Simulation summary

When orthorhombic FrCs<sub>3</sub>Br<sub>4</sub> (Cmmm) is calculated with N12, the volume per atom is 50.0 Å³/atom.
We ran r2SCAN+SOC on NbMoAg2Al4 (P-4m2) and found that its volume per atom is 16.0 Å³/atom.